1. tetragonal NaKS (P4/nmm), neutral K monovacancy (VK), 24-atom supercell, referenced to the pure elements: LDA (remark: doubtful: it includes the strain energy of another functional's geometry) E_f 3.2 eV
2. Ba2RhIr3Sn4 (P-4m2), neutral Rh-on-Sn antisite (site 1 of 3), 30-atom cell, from the pure elements: r²SCAN+SOC (remark: doubtful: it includes the strain energy of another functional's geometry) E_f 1.4 eV
3. cubic Al₅LiO₈ (P4₃32), neutral O self-interstitial (Oᵢ), 56-atom supercell, referenced to the pure elements: HSE06 (remark: doubtful: it includes the strain energy of another functional's geometry) E_f 3.1 eV
4. TaCuAl6 (P4/mmm), neutral Cu vacancy, 32-atom cell, from the pure elements: r²SCAN-L (remark: doubtful: it includes the strain energy of another functional's geometry) E_f 0.9 eV
5. AgHS (C2/m), neutral H interstitial, 24-atom cell, from the pure elements: PBEsol E_f 1.4 eV
6. tetragonal In₄Ir₄Ba₃ (I4̄2m), neutral In on the Ir site (InIr), 33-atom supercell, referenced to the pure elements: PBEsol E_f 0.1 eV
7. orthorhombic ordered Ta₁.₅Nb₀.₅WRu (Pmm2), neutral W on the Ta site (WTa) (site 1 of 3), 32-atom supercell, referenced to the pure elements: PBEsol E_f 0.8 eV
8. trigonal SnPbS₂ (P3m1), neutral S monovacancy (VS) (next to 3 Pb), 36-atom supercell, referenced to the pure elements: HSE06 (remark: doubtful: it includes the strain energy of another functional's geometry) E_f 2.2 eV
9. hexagonal Lu₅Ge₃C (P6₃/mcm), neutral Ge on the C site (GeC), 36-atom supercell, referenced to the pure elements: PBEsol E_f 0.2 eV
10. trigonal In₃PAs₂ (P3̄m1), neutral P monovacancy (VP), 24-atom supercell, referenced to the pure elements: PET-OMat-S (machine-learned potential) E_f 0.2 eV
11. monoclinic Ga₃In₃PAs₅ (Pm), neutral In on the Ga site (InGa) (site 2 of 3), 24-atom supercell, referenced to the pure elements: HSE06 (remark: doubtful: it includes the strain energy of another functional's geometry) E_f 0.3 eV
12. Fe3Pt4PdNi4 (Pm), neutral Pt-on-Fe antisite (next to 5 Ni and 7 Pt), 24-atom cell, from the pure elements: PET-OMat-S (machine-learned potential) E_f 0.6 eV